Computed values

* TaNbMo2 (Cmm2): DFT-r2SCAN calculated energy band gap 0.00 eV
* sphalerite zinc selenide, +1% uniaxial strain along [111]: B3PW91 calculated lowest direct bandgap 2.489 eV [expt.: unstrained ZnSe (F-43m): band gap 2.7 eV (bulk)]
* indium monoselenide (I4/mcm): PET-MAD-S 1.6 (machine-learned potential) V/N 28.2 A^3/atom
* ZrWTe8 (P422), +3.6% biaxial strain in the (001) plane: DFT-PBEsol calculated energy band gap 0.00 eV
* Cr2FeO6Pt (Cmmm): DFT-r2SCAN calculated lowest unoccupied minus highest occupied band energy on the Brillouin-zone sampling grid (can exceed the band gap, 0 if smaller than 0.1 eV) 0.00 eV
* Zn2Ge2AsP3 (C2), at 4.5 GPa: DFT-PBE mh* (harmonic average over directions) 0.189 mₑ
* Mo3Se4Te4W (Pm), +1.5% biaxial strain in the (001) plane: rev-vdW-DF2 cell parameter a 6.005 Å, cell length b 3.471 Å, unit cell dimension c 13.53 Å, mass density 7.642 g cm⁻³, nearest-neighbor distance averaged over all atoms 2.615 Å, shortest W–neighbor distance in the first coordination shell 2.556 Å
* MgSe6Zn5 (Cm): HSE06@PBE calculated energy band gap 2.28 eV
* BNi4Y (P6/mmm), +2.4% biaxial strain in the (10-10) plane: DFT (LDA) density of states N(E) averaged over approximately EF ± 0.4 eV 0.570 states/eV per atom, strain energy per atom 14.43 meV per atom, direction-averaged in-plane stress σip (positive for tension) 7.965 GPa
* GeO4Si (P6_3), -1.5% biaxial strain in the (0001) plane: DFT-r2SCAN calculated energy band gap 4.87 eV
* NbWAl10 (P312), +3% biaxial strain in the (0001) plane: DFT-PBE V/N 16.6 A^3/atom
* Mo3S5Se3Ta (P3m1), +1% biaxial strain in the (0001) plane: DFT (LDA) (remark: doubtful) largest atomic spin magnetic moment 0.006 μ_B